DFT results

We ran rev-vdW-DF2//r²SCAN+rVV10 on the reaction Ni(en)* + 2 Cl* → NiCl2(en)(g) (en = ethylenediamine) at the added Ni atom (originally bonded to 4 Cl) on NiCl2(10-14) with one added NiCl2 unit (1.44 nm² cell) (remark: not checked against measurements) and found that its energy to desorb the etch product is 1.83 eV.
We ran r²SCAN+rVV10 on Al(111) with adsorbed B$_2$H$_6$ and no other surface species or termination layer (coverage 0.91 per nm², intact) (remark: this method missed its lab check) and found that its adsorbate binding energy E$_b$ (more negative = stronger binding) is -0.21 eV.
When chlorine replacing oxygen next to niobium replacing zirconium in monoclinic ZrO$_2$ (#14) (charge +1, spin 1/2, on the O site with 3 Zr at a mean 2.09 Å, about C1 symmetry, nucleus: Zr with 7 O at 2.04 to 2.26 Å, 3.35 Å from the atom with the most spin) is calculated with DD-PBE0 on HSE06 geometries (remark: not checked against measurements), the ⁹¹Zr nuclear quadrupole coupling constant (NQCC) is -28.1 MHz.
We ran r²SCAN molecular dynamics on one impact of a neutral 35 eV Ar atom on clean Si(100) surface with the p(2×2) buckled-dimer reconstruction (incident along the normal, aimed at a point 0.1 Å from the middle of the widest gap between the top atoms, on a line that passes 2.00 Å from Si 1.4 Å below the top and 0.10 Å from Si 2.7 Å below the top, slab at 0 K, depths below the host's highest atom, negative above it) (remark: one trajectory, not a mean) and found that its slab kinetic energy at 1 fs is 0.00 eV, its slab kinetic energy at 6 fs is 0.00 eV, its slab kinetic energy at 11 fs is 0.00 eV, its slab kinetic energy at 16.1 fs is 0.01 eV, its slab kinetic energy at 21.3 fs is 0.12 eV and its slab kinetic energy at 26.9 fs is 1.22 eV.
When the ion-pair channel of gas-phase TiCl$_4$(py) under electron impact, e⁻ + TiCl$_4$(py) → TiCl$_4$⁻ + C5H5N•⁺ + e⁻ (py: pyridine) is calculated with ωB97M-V//ωB97X-D3(BJ) (remark: not checked against measurements), the 0 K thermochemical limit for the reaction is 6.66 eV.
When the reaction H* + H* → H2(g) (recombinative desorption) at two top atoms that face each other across a trough (Al-H and Sb-H) on AlSb (110) surface, otherwise clean (1.61 nm² cell) is calculated with ωB97M-V//r²SCAN+rVV10 (remark: r2SCAN+rVV10 missed its lab check on barriers), the forward reaction barrier, E$_a$,fwd is 0.99 eV and the reverse activation barrier measured from the adsorbed final state is 1.35 eV.
We ran HSE06 on migration of the palladium interstitial in zinc-blende BN (path: the lowest for long-range travel, charge 0) (remark: not checked against measurements) and found that its minimum eigenvalue of ΔP$_{ij}$ = P$_{ij}$(saddle) − ⟨P$_{ij}$(ground state)⟩, averaged over orientations, P being the elastic dipole tensor (positive for expansion) is -10.4 eV, its middle principal value of the elastic dipole difference between the transition state and the orientational average of the ground state, positive for expansion is -0.7 eV and its highest principal value of the activation elastic dipole tensor (saddle point minus orientation-averaged ground state, positive for expansion) is 11.1 eV.
We ran r2SCAN on migration of the silicon interstitial in cubic BAs (path: the lowest for long-range travel, charge 0) (remark: a rival form or path lies close; not checked against measurements) and found that its minimum eigenvalue of ΔP$_{ij}$ = P$_{ij}$(saddle) − ⟨P$_{ij}$(ground state)⟩, averaged over orientations, P being the elastic dipole tensor (positive for expansion) is -11.5 eV, its middle principal value of the elastic dipole difference between the transition state and the orientational average of the ground state, positive for expansion is -8.4 eV and its highest principal value of the activation elastic dipole tensor (saddle point minus orientation-averaged ground state, positive for expansion) is 13.8 eV.
When a Ga atom (bonded to 5 O at 1.86 to 2.11 Å) in amorphous Ga-Zn mixed oxide with a molar Ga-to-Zn ratio of 5:1 (defect-free, quenched sample 5) is calculated with HSE06 on r²SCAN geometries (remark: such values missed their lab check; a learned potential made the glass), the C_Q(⁷¹Ga) is -17.4 MHz.
We ran r2SCAN on carbon replacing oxygen next to an oxygen monovacancy in α-quartz SiO$_2$ (#154) (net spin 1 μB at charge +3 and 0 μB at charge +2, in a metastable form at charge +2) (remark: one charge is never the lowest (negative U); a lower electronic state was found; the pair isn't bound at some charges; an unsure charge correction) and found that its offset ΔQ of the potential energy curve minima for charge states +3 and +2 is 9.26 amu^½ Å and its largest single-atom relaxation between charge states +3 and +2 is 1.00 Å.
We ran PBEsol on rescaled r²SCAN geometries on a free-standing 0.45 nm thick (100) film of HfN (Fm-3m) (2 atomic layers, 300 K, current along [011]) (remark: not checked against measurements) and found that its ballistic Landauer conductance per unit width at μ − E$_F$ = -0.2 eV is 7.28 G₀/nm, its ballistic Landauer conductance per unit width at μ − E$_F$ = -0.1 eV is 7.73 G₀/nm, its ballistic Landauer conductance per unit width at μ − E$_F$ = +0.1 eV is 7.47 G₀/nm and its ballistic Landauer conductance per unit width at μ − E$_F$ = +0.2 eV is 7.65 G₀/nm.
When polar orthorhombic (Pca21) ZrO$_2$ with Al on 6.25% of the cation sites and H on 3.12% of the anion sites (stress-free, one quasi-random Zr30Al2O62H2 cell, uniform polarization reversal with oxygen crossing the cation planes, through Pbcm) is calculated with r²SCAN+rVV10, the V$_{TS}$ per cation is 32.51 Å³ and the computed E$_g$ (at the transition state) is 4.38 eV.
When an O atom (neighbours Zn at 1.93 Å (which has 4 O), Zn at 2.04 Å (4 O), In at 2.20 Å (5 O), In at 2.43 Å (6 O); 2.5 Å from the defect) at an O vacancy holding one H (charge +1; as H on metal; the missing O was bonded to 2 In and 2 Zn; nearest metals Zn at 1.9 Å, In at 2.1 Å, In at 2.2 Å, Zn at 2.3 Å and Zn at 3.0 Å) in amorphous In-Zn mixed oxide with a molar In-to-Zn ratio of 1:1 is calculated with LAK ΔSCF on r²SCAN geometries (remark: not checked against measurements; a learned potential made the glass; without the cell's charged background, about 0.2 eV higher per unit of positive charge), the O 1s binding energy relative to the average for oxygen in the defect-free film is 0.27 eV.
When the step WO$_2$Cl$_2$* + Si* → WO$_2$Cl* + SiCl* on Si-terminated tetragonal WSi$_2$(112) at a pre-existing Si coverage of 14.5 per nm² (1.24 nm² cell) is calculated with RPBE//rev-vdW-DF2 (remark: the surface itself rearranges; the search may have missed a lower arrangement of the layer; only an estimate, as no saddle converged), the E$_{TS}$ − E$_{IS}$, with the reactants adsorbed separately as the initial state is 1.30 eV and the TS energy shift, covered minus clean surface, gas-referenced is 0.97 eV.
We ran ωB97M-V/SMD//B3LYP-D4 on the first intermediate in the aqueous cleavage of the Si-Si bond of SiF3-SiF3 (a cluster model of silicon) by HF2⁻ (3 further explicit waters, etchant at 1 mol/L, associative path; at this point: adduct) and found that its bond order (Wiberg) of the Si–Si linkage to the departing fragment is 0.81, its net atomic charge of the silicon centre from intrinsic atomic orbitals is 1.65 e and its intrinsic atomic orbital (IAO) charge of the departing silicon is 1.55 e.
When fluorine replacing carbon next to vanadium replacing silicon in 4H-SiC (4H polytype, charge +3, spin 1/2, on the quasi-cubic site of C and the quasi-cubic site of Si, about C1 symmetry, nucleus: Si with 4 C at 1.85 to 1.95 Å and 1 V at 2.58 Å, 2.58 Å from the atom with the most spin) is calculated with r²SCAN on HSE06 geometries (remark: the isotropic part lacks core polarization), the isotropic HFCC of ²⁹Si is -13.6 MHz and the axial component b of the ²⁹Si hyperfine tensor (A∥ = a + 2b) is 0.54 MHz.
We ran r2SCAN on an In atom (bonded to 5 O; 3.70 Å from the defect) at an O vacancy holding two H (charge 0; as two H on metals; the missing O was bonded to 3 In; nearest metals In at 2.1 Å, In at 2.2 Å, In at 2.2 Å, In at 3.0 Å and In at 3.4 Å) in a-InGaZnO (In:Ga:Zn = 4:1:1) (remark: such values missed their lab check, which had only other elements; a learned potential made the glass) and found that its C_Q (e²qQ/h) of ¹¹⁵In is 257 MHz and its EFG asymmetry parameter η is 0.35.
We ran LC-ωPBE-D3(BJ)/SMD//B3LYP-D4 on nucleophilic cleavage of the Si–O bond in SiH$_3$-OH by aqueous F⁻ (3 further explicit waters, etchant at 1 mol/L, associative path) (remark: this method missed its lab check) and found that its relative Gibbs energy of the post-reaction complex (25 °C, separated reactants as zero) is 87.5 kJ/mol.
When a freestanding 3.04 nm (111) film of cubic ZrN (#225) (23 atomic layers, both faces Zr-terminated) is calculated with RPBE on rescaled r²SCAN geometries (remark: functionals differ widely on its moments; another spin state competes), the highest atom-resolved magnetic moment is 0.30 μB, the minimum local magnetic moment (negative if antiparallel to the largest) is -0.30 μB and the sum of local magnetic moments per 23-atom cell is 0.00 μB.
When the reaction Rh(acac)(cod)* → Rh(cyclo[CH2CH2CHCHCH2CHCHCH])(acac)* + H* on Rh(211) (acac: acetylacetonate, cod: 1,5-cyclooctadiene) is calculated with rev-vdW-DF2 (remark: this method missed its lab check), the activation barrier relative to the adsorbed reactant is 0.40 eV and the transition-state energy relative to the gas-phase reactant is -3.11 eV.
When Sr/W co-substituted Pca2₁ ZrO$_2$ (Sr on 3.12% of cation sites, W on 3.12% of cation sites) (stress-free, one quasi-random Zr30SrWO64 cell, uniform polarization reversal with oxygen crossing the cation planes, through Pbcm) is calculated with r2SCAN (remark: the same calculation in r2SCAN+rVV10 missed its lab check; real films switch at far lower fields), the forward-switching intrinsic E$_c$, from the steepest gradient of the energy–polarization path is 14.9 MV/cm and the E$_c$ (intrinsic, max. path slope, backward) is 15.8 MV/cm.
When the aqueous cleavage of the Si-O bond of SiF3-OSO2OH (a cluster model of SiO2 in sulfuric acid) by water (helped by H3PO4) (3 further explicit waters, etchant at 1 mol/L, associative path) is calculated with PBE0-D3(BJ)/SMD//B3LYP-D4 (remark: this method missed its lab check; a lower path may exist), the ΔG‡(25 °C, largest rise from reactants or any earlier minimum) is 31.2 kJ/mol and the per-bond log10 TST rate (rate in s⁻¹) for 1 M etchant at T = 25 °C is 7.3.
We ran RPBE//rev-vdW-DF2 on the reaction CH4* → CH3* + H* on Al-terminated γ-TiAl(110) precovered with 10.2 CH3 per nm² (1.37 nm² cell) (remark: the surface itself rearranges; the layer rearranges into a lower form than its reference; the layer has a lower arrangement that the search missed; counts from the reactant's rearranged layer; may include a further rebuilding of the surface) and found that its activation barrier relative to the adsorbed reactant is 3.00 eV.
We ran DD-r²SCAN on substitutional arsenic next to substitutional carbon in Ge (net spin 1 μB at charge 0 and 0 μB at charge -1) (remark: the pair isn't bound at some charges; such values missed their lab check) and found that its E(q = 0, R$_{eq}$ of q = -1) − E(q = 0, R$_{eq}$ of q = 0) is 0.13 eV, its mean number of phonons emitted (Huang–Rhys factor) on relaxing in charge state 0 from the charge -1 geometry is 5.6, its energy of the effective phonon mode at charge 0, 1D configuration coordinate for the 0/-1 transition is 23 meV, its E(q = -1, R$_{eq}$ of q = 0) − E(q = -1, R$_{eq}$ of q = -1) is 0.11 eV, its mean number of phonons emitted (Huang–Rhys factor) on relaxing in charge state -1 from the charge 0 geometry is 4.9 and its energy of the effective phonon mode at charge -1, 1D configuration coordinate for the 0/-1 transition is 22 meV.
When an O atom (bonded to 3 Ga; 2.67 Å from the defect) (the higher in coupling of 2 such) at an O vacancy holding two H (charge 0; as two H on metals; the missing O was bonded to 3 Ga; nearest metals Ga at 1.8 Å, Ga at 1.9 Å, Ga at 2.0 Å, Ga at 2.8 Å and Ga at 3.2 Å) in amorphous Ga$_2$O$_3$ is calculated with HSE06 on r²SCAN geometries (remark: such values missed their lab check; a learned potential made the glass), the nuclear quadrupole coupling constant C_Q of ¹⁷O is 7.42 MHz.
When interstitial O next to a vacancy of Al in Al3Y (P63/mmc) (in a hole beside the vacant site) is calculated with PBEsol + defect scattering theory (remark: not checked against measurements), the average residual resistivity per at.% over crystal directions, dilute limit is 63.4 μΩ cm per at.%.
We ran r2SCAN on an interstitial chlorine atom in trigonal Ta$_2$C (#164) (most stable site, Cl takes a site of C and pushes that atom out, Cl next to 6 Ta, host C displaced off the lattice sites) (remark: rough, from a coarse k-mesh) and found that its defect relaxation volume is 12.4 Å³.
When an O atom (bonded to 2 Ga and 1 Zn; 3.56 Å from the defect) at an O vacancy holding one H (charge -1; as H on metal; the missing O was bonded to 2 Ga and 2 Zn; nearest metals Ga at 1.8 Å, Zn at 2.2 Å, Ga at 2.4 Å, Zn at 3.3 Å and Ga at 3.6 Å) in a-InGaZnO (In:Ga:Zn = 1:3:2) is calculated with HSE06 on r²SCAN geometries (remark: such values missed their lab check; a learned potential made the glass; metals trap two of the electrons, and in HSE06 such forms are almost never as stable as charge +1), the nuclear quadrupole coupling constant C_Q of ¹⁷O is -2.78 MHz.
When a Cl atom (in Cl3Zr; bonded to Zr, and to Zn of the surface) of reacted ZrCl4 (split into Cl3F2Zr (with F2 from the slab, on O and Zn) and Cl (on Zn)) on fluorinated wurtzite-phase ZnO(10$\bar{1}$0) carrying 11.9 F/nm² (coverage 0.75 per nm²) is calculated with PBEsol ΔSCF on r²SCAN+rVV10 geometries (remark: not checked against measurements; the surface is metastable, as it has a lower form; other products may be lower), the Cl 2p3/2 binding energy shift relative to Cl bonded to Zr in gas-phase ZrCl$_4$ is -0.16 eV.
We ran PBEsol on a supported Rh_4 cluster on the θ-TaN(0001) surface with a complete NH layer in the next N positions (lowest form found, unreacted with the surface) (remark: the same calculation in r2SCAN+rVV10 missed its lab check; includes a change of depth between the clusters; the intact adatom is only metastable; rests on an intact structure that is metastable against reacting with the surface; an idealized termination) and found that its E_(N−1) + E$_1$ − E$_N$ (adsorbed clusters and isolated adatom) is -0.91 eV.
We ran HSE06 on r²SCAN geometries on an O atom (bonded to 3 In and 1 Ga; 3.41 Å from the defect) at an O vacancy with one H 3.9 Å away (charge -1; as H on metal; the missing O was bonded to 2 In and 1 Ga; the metals nearest to the vacant site are In at 1.6 Å, In at 2.0 Å, In at 2.9 Å, In at 3.5 Å and Ga at 3.5 Å) in amorphous InGaZnO4 of low density (5.24 g/cm³) (remark: such values missed their lab check; a learned potential made the glass; metals trap two of the electrons, and in HSE06 such forms are almost never as stable as charge +1) and found that its nuclear quadrupole coupling constant C_Q of ¹⁷O is -3.39 MHz.
When Ti–N bond cleavage in TiF$_3$-NHTi(OH)$_3$ (a cluster model of an oxidized titanium nitride surface) by HCl in aqueous solution (3 further explicit waters, etchant at 1 mol/L, its parts already together, a path on which the metal first binds the new group) is calculated with r²SCAN-D4/SMD//B3LYP-D4 (remark: this method missed its lab check; the change with temperature is unreliable; the metal has fewer neighbors than in many solids, so may react far more easily than its film; the metal may hold too few waters; ωB97M-V's barriers on metals are below measured ones; forms with a further bridge, which can be much lower, were left out), the log10 of the reaction rate per bond in 1/s from the Eyring equation at 80 °C with the preassociated etchant complex at 1 M is 7.6.